Crystal & Symmetry & System & Theory & Remark & Result \\
\hline
LiNbPtCd & F4̄3m, cubic & - & PET-OMat-S (machine-learned potential) & - & lowest optical phonon frequency at Γ (imaginary shown as negative) 154.8 cm-1 \\
ordered K₀.₅Rb₀.₅O & Imm2, orthorhombic & - & DFT-PBEsol & - & lowest optical phonon frequency at Γ (imaginary shown as negative) 114.0 cm-1; mean κ_lat (T = 300 K) 2.109 W/m-K; average lattice thermal conductivity of the isotopically pure crystal at 300 K 2.112 W/m-K \\
HfAu4 & I4/m & +1% uniaxial strain along [001], other dimensions held & DFT (r2SCAN) & - & lowest optical phonon frequency at Γ (imaginary shown as negative) 68.95 cm-1 \\
HfTi₂N₂ & Immm, orthorhombic & 5 GPa & DFT (r2SCAN) & - & lowest optical phonon frequency at Γ (imaginary shown as negative) 156.4 cm-1 \\
gray As & - & uniaxial ε_[112̄0] = -3%, ε⊥ = 0 & r²SCAN+D3(BJ) & - & lowest optical phonon frequency at Γ (imaginary shown as negative) 180.8 cm-1 \\
SC16 GaAs & - & - & BEEF-vdW & - & lowest optical phonon frequency at Γ (imaginary shown as negative) 71.27 cm-1 \\
Nb₅Mo₃ & P4/mmm, tetragonal & - & DFT (r2SCAN) & - & lowest optical phonon frequency at Γ (imaginary shown as negative) 49.64 cm-1 \\
ZnHgSe2 & Cm & -1% uniaxial strain along [001] & Stillinger-Weber (force field) & - & lowest optical phonon frequency at Γ (imaginary shown as negative) 51.09 cm-1 \\
CdZnPb2Bi4 & I-4 & - & DFT-PBEsol & - & lowest optical phonon frequency at Γ (imaginary shown as negative) 13.29 cm-1 \\
NaAg3ZrSe4 & P-43m & - & PET-OMAD-S (machine-learned potential) & - & lowest optical phonon frequency at Γ (imaginary shown as negative) 37.23 cm-1 \\
Ba₂SrRuO₆ & I4/m, tetragonal & -0.5% isotropic strain within the (001) plane & DFT (r2SCAN) & not the ground state & lowest optical phonon frequency at Γ (imaginary shown as negative) 55.06 cm-1 \\
GaPSiS & P3m1, trigonal & - & rev-vdW-DF2 & - & lowest optical phonon frequency at Γ (imaginary shown as negative) 86.45 cm-1 \\
ScAgO & P4/nmm, tetragonal & keeping the LuAgO lattice & DFT-PBEsol & - & lowest optical phonon frequency at Γ (imaginary shown as negative) 28.83 cm-1 \\
ZrAg5 & Cmmm & on the lattice of ZrPd5 & EAM (force field) & - & lowest optical phonon frequency at Γ (imaginary shown as negative) 120.6 cm-1 \\
Pt₂AuAl & P4/mmm, tetragonal & keeping the Pt₂CuAl lattice & DFT (r2SCAN) & - & lowest optical phonon frequency at Γ (imaginary shown as negative) 97.52 cm-1 \\
TlCdRhCl₆ & P312, trigonal & -1% isotropic strain within the (101̄0) plane & DFT-PBEsol & - & lowest optical phonon frequency at Γ (imaginary shown as negative) 28.24 cm-1 \\